Crystal  Space group  System  Theory  Remark  Electron-wind coefficient K = Z*_wind ρ for current along the jump (negative for a push along the electron flow) [μΩ cm]
Ru  P63/mmc  jump of one solute Pt atom into a neighboring Ru vacancy, 2.7 Å jump with fractional vector 1, 1, 0  RPBE + a wind-force scattering model  the same calculation in r2SCAN missed its lab check; its sign is often wrong in transition metals  -25
Al  Fm-3m  jump of one solute Ag atom into a neighboring Al vacancy, 2.83 Å jump with fractional vector 0, 0.5, 0.5  r²SCAN + a wind-force scattering model  this method missed its lab check  -86
Rh  Fm-3m  hop of a host Rh atom into an adjacent Rh vacancy, 2.69 Å jump with fractional vector 0, 0.5, 0.5  LAK + a wind-force scattering model  the same calculation in r2SCAN missed its lab check; the calculated sign isn't robust; its sign is often wrong in transition metals  -24